r2SCAN+rVV10 run on hydroxylated α-Al2O3(0001) surface with 15.3 nm⁻² of bridging OH, reaction O-InMe2* + H2O → O-InMe(OH)* + CH4 (co-reactant's ligand exchange; following O-H* + InMe3 → O-InMe2* + CH4; the grafted In is bonded to one O and one OH of the surface), cell area 1.37 nm² (remark: charges from the smooth valence density) finished: Bader charge QB (reacting In, TS) = 1.69 e, Bader charge QB (reacting C, TS) = -0.44 e, Bader charge QB (reacting O, TS) = -1.27 e, Bader charge QB (reacting H, TS) = 0.46 e
r2SCAN+rVV10 run on clean InAs(110) surface, reaction AsH2C(CH3)3(g) → AsHC(CH3)3* + H* (dissociative adsorption; AsHC(CH3)3 goes to the In atom and H to the As atom) at two bonded surface atoms (bare In and bare As), 1.57 nm² supercell finished: QTAIM (Bader) charge of the reacting In atom at the transition state = 0.77 e, QTAIM (Bader) charge of the reacting H atom at the transition state = -0.02 e